vdW-DF2 run on Ti7VSi8 (space group Pmmm) finished: electronic density of states near the Fermi level (within about 0.4 eV) = 0.634 states/eV per atom
PBEsol run on Cu2Al5 (space group I4/mmm), (110) surface, 9.9 Å film finished: electronic density of states near the Fermi level (within about 0.2 eV) = 0.419 states/eV per atom
rev-vdW-DF2 run on MgCdI4 (space group P2/m) finished: electron band mass = 0.38 m₀
r²SCAN+SOC run on V8Ir (space group I4/mmm), (100) surface, 8.9 Å film finished: work function φ = 3.98 eV
HSE06 run on BaUSi2O8 (space group Cmcm), neutral oxygen monovacancy (site 2 of 5), 24-atom cell, from the pure elements (remark: doubtful: it includes the strain energy of another functional's geometry) finished: E_f = 3.98 eV
AM05 run on InGa6As3Sb4 (space group Imm2), neutral antimony monovacancy (site 4 of 4), 28-atom cell, from the pure elements (remark: doubtful: it includes the strain energy of another functional's geometry) finished: E_f = 2.70 eV
optB88-vdW run on HfSnS2Te2 (space group P-3m1), neutral sulfur monovacancy, 24-atom cell, from the pure elements finished: E_f = 1.44 eV
PET-OMat-S (machine-learned potential) run on Nb2IrAl3 (space group P6_3/mmc) finished: formation energy per atom = -0.61 eV atom⁻¹